| formula | space group | system | theory | remark | result |
|---|---|---|---|---|---|
| the reaction CHCHCCHO* → CHCHCCO* + H* on Ir(100) | - | - | rev-vdW-DF2 | not checked against measurements | reaction energy at infinite separation of the adsorbed species 0.07 eV |
| β-Si3N4(0001) with surface group densities of 6.0 nm⁻² for NH2 and 6.0 nm⁻² for NH | - | etch step (*N)2SiF2 + SF4(g) → (*N)SiF3 + *N(SF3) (SF4 breaking the Si-N back bond; once the site has reacted with 1 HF; the site also has a dative bond to *NH2), 1.50 nm² slab model | r²SCAN+rVV10 | charges from the smooth valence density | total Bader charge of the atoms that came from the gas (after the step, with any gaseous product gone) -0.65 e |
| tin atom replacing aluminum at the Σ3 [1-10](111) symmetric tilt grain boundary in RhAl of CsCl type | - | Al-site substitution at the loosest site, GB area per solute 0.61 nm² | r2SCAN | not checked against measurements | segregation energy from substitutional solution in the RhAl bulk (negative when the solute is bound) -0.78 eV |
| quartz (SiO2) | P3_221, no. 154 | sulfur–magnesium defect pair (S_O–Mg_Si), charge +1, spin 1/2, about C1 symmetry, nucleus: S with 1 O at 1.59 Å and 1 Si at 2.32 Å, part of the defect and with the most spin | PBEsol on HSE06 geometries | this charge is never the stable one; the isotropic part lacks core polarization | isotropic ³³S hyperfine constant 36.5 MHz; ³³S axial hyperfine coupling constant b (where A∥ = a + 2b) 68.6 MHz |
| α-Al2O3 | R-3c | Re on Al's site, net spin 1 μB at charge +3 and 2 μB at charge +2 | r2SCAN | such energies were too low in their lab check | vertical PL energy, conduction band electron captured by the defect at q = +3 5.50 eV; vertical optical ionization energy, hole to the valence band, initial charge state +3 1.65 eV |
| bare (10-10) face of AlN | - | C atom (in C2H6N; bonded to 3 H and N; C-N 1.42 Å) of reacted W(NtBu)2(NMe2)2 (split into C10H24N3W (on Al and N) and C2H6N (on Al)), coverage = 0.59/nm2 | r²SCAN ΔSCF on r²SCAN+rVV10 geometries | its lab check passed, but had no case like this; other products may be lower | binding energy Eb of the carbon 1s level with respect to the vacuum level of the surface without adsorbates (calibrated to one measured line) 290.54 eV |
| SiBrCH3* decomposition to CH3* and SiBr* over the Si-terminated (210) facet of HfSi (lattice parameters ordered b < c < a) | - | - | RPBE//rev-vdW-DF2 | - | activation energy from the adsorbed reactant 1.33 eV |
| Ga diffusion along the Σ5 (310)[001] symmetric tilt grain boundary in fcc Cu | - | - | PBEsol | the same calculation in r2SCAN missed its lab check | activation energy for diffusion along [001] (including any defect formation energy) 0.77 eV; activation energy for diffusion along [1-30] (including any defect formation energy) 1.03 eV; activation energy in the easiest direction minus the bulk value -1.20 eV; Qgb − Qv + E_seg (minimum over directions, E_seg < 0 for segregation) -1.41 eV |
| reaction AlH(CH3)2* → AlH(CH3)* + CH3* on the Al/Ir termination of IrAl(110) precovered by F at 9.8 per nm² | - | lateral cell area: 1.02 nm² | rev-vdW-DF2 | this method missed its lab check on clean surfaces' barriers; the layer has a lower arrangement that the search missed; the saddle has no imaginary mode on a rigid slab; the surface itself rearranges; the layer rearranges into a higher form than its reference, and a lower one may exist; the search may have missed a lower arrangement of the layer; may include a further rebuilding of the surface; the clean surface was searched harder than the layer; the clean surface's value is doubtful | change in apparent activation energy relative to the clean surface, both measured from the gas phase -1.39 eV |
| Al(CH3)I2 adsorbed on the ZrAl3(110) surface, D0₂₃ structure, Al-terminated | - | - | detailed balance with unit sticking on RPBE//rev-vdW-DF2 | the same calculation in rev-vdW-DF2 missed its lab check on binding energies; some starts fell apart, so it may be short-lived | log10 of the desorption rate constant in s⁻¹ at 200 °C 7.8; log10 of the desorption rate constant in s⁻¹ at 300 °C 9.5; log10 of the desorption rate constant in s⁻¹ at 400 °C 10.7 |
| In-Zn-O in the amorphous phase (In:Zn at. ratio 1:2) | - | Zn atom (bonded to 4 O; 2.88 Å from the defect) at interstitial H (charge -1; as H on metal; nearest metals Zn at 1.6 Å, In at 1.8 Å, Zn at 2.4 Å, Zn at 2.9 Å and Zn at 3.1 Å) | HSE06 on r²SCAN geometries | such values missed their lab check; a learned potential made the glass; usually not the lowest form at this charge | ⁶⁷Zn NQCC (C_Q) 25.8 MHz |
| the gas-phase oxidative addition Ru(CH3)Cp(CO) + CH4 → RuH(CH3)2Cp(CO) | - | - | r²SCAN-D4 on a saddle from the learned potential OrbMol-v2 | not checked against measurements; DFT didn't confirm this saddle | zero-point-exclusive TS energy relative to the reactants at infinite separation (S = 0 path, elementary step 1 of 2) -8.6 kJ/mol |
| monoclinic (P21/c) Hf0.5Zr0.5O2 with Tm on 12.5% of the cation sites and compensating vacancies on 3.12% of the O sites | - | stress-free, one quasi-random Hf14Zr14Tm4O62 cell | LDA | not checked against measurements | energy relative to the polar orthorhombic Pca2_1 phase -17.0 meV per formula unit |
| Sn–O bond cleavage in Sn(OH)3-OSn(OH)2CH3 (tin-oxo photoresist cluster model) by HCl in aqueous solution | - | 1 M pre-complexed etchant, +3 explicit H2O, new metal-ligand bond forms first | PBE0-D3(BJ)/SMD//B3LYP-D4 | this method missed its lab check; the metal has fewer neighbors than in many solids, so may react far more easily than its film; the metal may hold too few waters; ωB97M-V's barriers on metals are below measured ones; forms with a further bridge, which can be much lower, were left out | Gibbs energy of activation at 25 °C taken as the largest increase from the reactants or any preceding minimum 34.5 kJ/mol; lg(k/s⁻¹) per bond from Eyring theory at 25 °C and c(preassociated etchant) = 1 mol/L 6.8 |
| splitting of surface-bound AlH(CH3)2 into surface-bound Al(CH3)2 and H on the Al/Ni-terminated (110) face of NiAl already carrying 22.4 adsorbed nickel atoms per square nanometer | - | lateral cell area: 0.94 nm² | optB88-vdW//rev-vdW-DF2 | this method puts whole depositions too far uphill; the surface itself rearranges; the program warned about an electronic state; the layer rearranges into a higher form than its reference, and a lower one may exist; an adsorbed state may be short-lived; it may split as it lands | reaction energy at infinite separation of the adsorbed species -0.02 eV |
| IrSi | Pnma, no. 62 | iodine interstitial, another low-energy configuration, substitutional I on the Si sublattice with the ejected Si left off-lattice, I with 6 Ir and 2 Si neighbors and 0.12 Å from the closest Si site of the perfect crystal | PBEsol on rescaled r²SCAN geometries | not checked against measurements; the lowest interstitial has a host atom off its site, which may take a high barrier to reach; the small cell strains the interstitial, raising its energy | ΔE without ZPE vs. the lowest-energy r2SCAN site (I next to 6 Ir and 3 Si, host Si off-lattice) 0.01 eV |
| Zn/Si co-doped rocksalt Al0.67Sc0.33N with 4.17% Zn and 4.17% Si on the cation sites | - | fully relaxed, single Al28Sc16Si2Zn2N48 SQS | r2SCAN | not checked against measurements | a-axis lattice constant 4.224 Å |
| vitreous TiSi2O6 | - | reaction Si-O + H2O → Si-OH + H-O of one molecule with one Si-O bond, at one 1.64 Å bond selected for low product energy, attacked Si coordinated by 4 O, leaving O by 1 Si and 1 Ti, Si–O–Ti angle 140° | rev-vdW-DF2 on r²SCAN+rVV10 geometries | the same calculation in r2SCAN+rVV10 missed its lab check on reaction energies; a learned potential made the glass; the search is unsure in glasses with a metal | reaction energy relative to the gas-phase molecule and the pristine glass (negative = exothermic) -0.91 eV |
| Co | P6_3/mmc, no. 194 | step along the [-12-10] direction, of the type produced by an offcut toward (0001), on the (10-11)-oriented surface, (10-12) vicinal slab, no reconstruction, step height 1 layer, terrace width 5.5 Å, short first interlayer spacing on the terrace, second-lowest-energy step-edge termination (PBEsol), minimum coordination number 7 at Co | PBEsol | the same calculation in r2SCAN+rVV10 missed its lab check; depends on the convention for the terraces' area, here their perpendicular projection | ledge formation energy per edge repeat unit 294 meV; step energy per unit length 119.9 meV/Å |
| elementary step CH3CH(CH3)OH* ⟶ CH3CH(CH2)OH* + H* on a Ru(0001) surface precovered with 1,5-cyclooctadiene at 1.3 nm⁻² | - | 1.59 nm² cell, cod: 1,5-cyclooctadiene | r²SCAN+rVV10//rev-vdW-DF2 | the same calculation in rev-vdW-DF2 missed its lab check on clean surfaces' barriers; any barrier to entering the layer is left out | saddle-point energy with respect to the gaseous reactant -0.20 eV |
| B1-phase ZnO with Sn occupying 2.08% of the cation sites and 2.08% of the cation sites vacant for charge compensation | - | fully relaxed, single Zn46SnO48 SQS | r2SCAN | not checked against measurements | a-axis lattice constant 4.274 Å |
| hydroxylated bixbyite In2O3(111) substrate with 3.4 × 10¹⁴ bridging OH groups/cm² | - | C atom (in C12H33HfN4; bonded to 2 H, N and C; C-N 1.49 Å, C-C 1.52 Å; one of 2 alike) of reacted Hf(NEtMe)4 (turned into C12H33HfN4 (with H from the slab, on O)), coverage = 0.56/nm2 | r²SCAN on r²SCAN+rVV10 geometries | other products may be lower | Bader charge on C in the ground state 0.30 e; final-state Bader charge of C, including the core-hole charge -0.78 e; Bader electron gain ΔN of the adsorbate in response to core ionization (overestimates the transferred charge) 0.12; full span of initial-state C 1s XPS shifts within the set of like atoms (highest − lowest) 0.10 eV |
| interstitial O in amorphous Ga2O3 | - | at a site where it rests at charge 0 as a peroxide ion, with O bonded to Ga at 1.93 Å, Ga at 1.95 Å, and O bonded to Ga at 1.93 Å, Fermi level at the conduction band minimum, against ½O2 | r2SCAN | a learned potential made the glass; not checked against measurements, and a related check on crystals missed; one site in one model; includes a lasting rearrangement of the glass | E^f (q = -2) -1.82 eV |
| As vacancy in the interfacial region of pseudomorphic Al0.25Ga0.75As on GaAs(001) | - | 2.1 angstroms inside the Al0.25Ga0.75As from interface 1, at a site with 1 Al and 3 Ga bonds | HSE06 | one site in one model; a metastable level; not converged with the cell's size; this method missed its lab check; includes rebonding | defect level above the GaAs VBM for a change of charge from 0 to -1 with atoms frozen in the initial-state geometry 0.94 eV; Franck-Condon shift in the final state of the 0 → -1 charge transition 0.32 eV; defect level above the GaAs VBM for a change of charge from -1 to 0 with atoms frozen in the initial-state geometry 0.34 eV; Franck-Condon shift in the final state of the -1 → 0 charge transition 0.28 eV; mass-weighted structural difference between the equilibrium geometries in charge states 0 and -1 3.3 amu^½ Å |